- KCuPd2F8 [P-1]: r²SCAN shifted to the HSE06 gap index of refraction at 46° to the a-axis for a wavelength of 589 nm 0.78, index of refraction at 589 nm along a principal axis tilted 41° from b 1.91, RI at 589 nm (4° from the c axis) 2.68
- Sr2ScPt4Zn3 [P-4m2]: r2SCAN meta-GGA density of states at the Fermi level 0.51 per eV per atom
- Ba2HTeO6 [P1]: r2SCAN meta-GGA nearest-neighbour H–O distance 1.00 angstrom, nearest-neighbour Te–O distance 1.89 angstrom, nearest-neighbour Ba–O distance 2.69 angstrom
- La6Sn2SbTe3 [C2/m]: r²SCAN+rVV10 atomic volume 34.8 Å3/atom
- ZnInGa [C2/m]: r2SCAN meta-GGA real dielectric function ε1(633 nm) -40, Im(ε) at 633 nm 32
- TiNb2Au [P4/mmm]: r2SCAN meta-GGA Nb quadrupolar coupling constant CQ (absolute value) 23.0 MHz, highest zero-field quadrupole resonance frequency of the Nb nuclei 3.79 MHz
- LaPt2Si2 [P4/nmm]: r2SCAN meta-GGA formation energy -1.19 eV/atom
- SrPdPtGe2 [P4/nmm]: r2SCAN meta-GGA unscreened Drude plasma frequency ħω_p 4.67 eV, smallest principal Drude plasma energy ħω_p 2.98 eV, lowest plasmon energy 13.10 eV, quasi-static Q_LSPR (−ε1/ε2) at 633 nm 1.0, solar absorptivity of the opaque material 34 %, VLT (10 nm film) 40 %
- SrNi6Ge4 [P-6m2]: r2SCAN meta-GGA reflectance at a wavelength of 450 nm 44 %, reflectance at a wavelength of 550 nm 53 %, reflectance at a wavelength of 633 nm 56 %, reflectance at a wavelength of 650 nm 56 %
- AlCm3S6 [Cmc21]: r2SCAN meta-GGA electron band mass 2.10 mₑ
- K2AgPuCl8 [P-1]: r²SCAN+U mean atoms-in-molecules (AIM) basin volume for K 21.8 Å3, mean atoms-in-molecules (AIM) basin volume for Ag 21.5 Å3, mean atoms-in-molecules (AIM) basin volume for Pu 18.1 Å3, mean atoms-in-molecules (AIM) basin volume for Cl 34.0 Å3
- Na2BaPuBr8 [P2/m]: r²SCAN+rVV10 ΔE_hull 74 meV per atom, cohesion energy 3.50 eV/atom, volumetric mass density 4.26 g/cm3, spin-orbit-corrected formation energy per atom -1.830 eV/atom